First-principles data

| Compound | Symmetry | System | Functional | Result | observed |
|---|---|---|---|---|---|
| Ba<sub>4</sub>InNbO<sub>8</sub> | #141 | - | DFT-r2SCAN | net moment 0.00 μB per atom | - |
| perovskite CaTiO<sub>3</sub> | #62 | - | r²SCAN+U | density 4.04 g/cm³; energy above competing phases -31 meV/atom | density = 3.98 g/cm³ (perovskite) |
| YPtAl | #189 | compare: structure | DFT-PBEsol | band gap in PBEsol 0.00 eV | - |
| SrVO<sub>3</sub>Cl | #62 | - | DFT-r2SCAN | net moment 0.00 μB per atom | - |
| LiTiO<sub>2</sub> | #141 | double counting: following, kelvin: 600 | PBEsol+DMFT at 600 K, paramagnetic | paramagnet's gap by DMFT 0.0 eV; mass enhancement by DMFT 1.5; electronic heat capacity coefficient γ by DMFT, per formula unit 4.6 mJ/(mol K²); paramagnet's largest lasting local moment along one axis by DMFT 0.2 μB; largest instantaneous local moment along one axis by DMFT 1.35 μB | - |
| KAuI<sub>3</sub> | #14 | non-spin-polarized | r²SCAN+rVV10 | shear modulus 6 GPa; Young's modulus 17 GPa | - |
| CoO | P63/mmc | - | r²SCAN+U | theoretical band gap 2.67 eV | - |
| CNCl<sub>3</sub> | #36 | - | r²SCAN+D4 | volume 23.1 Å³ per atom | - |
| RbAgHgF<sub>6</sub> | #216 | - | DFT-r2SCAN | density 5.28 g/cm³; energy above competing phases 81 meV/atom; cohesive energy 2.78 eV/atom; states at Fermi level 0.25 per eV per atom | - |
| LiCrTcO<sub>4</sub> | #36 | - | r²SCAN+U | density 5.12 g/cm³; energy above competing phases 12 meV/atom | - |
| CsLuTiO<sub>4</sub> | #129 | - | DFT-HSE06 | volume 15.8 Å³ per atom | - |
| Mo<sub>2</sub>BC | #63 | - | DFT-PBE | energy of formation -0.27 eV per atom | - |